{"formula": "TlLiRb2Br5", "sg": "Cmc21, No. 36", "xc": "r2SCAN+rVV10", "Tl spin moment magnitude (with SOC) [Bohr magnetons]": 0.20}
{"formula": "In2CoIO8", "sg": "Cmmm, No. 65", "xc": "r²SCAN", "abs(CQ) for In [MHz]": 151, "highest-frequency In NQR line [MHz]": 24.8, "zz component of the I electric-field-gradient tensor in its principal axis system [×10²¹ V/m²]": 5.82, "I quadrupolar asymmetry parameter ηQ": 0.08, "abs(CQ) for I [MHz]": 96.9, "highest-frequency I NQR line [MHz]": 29.0}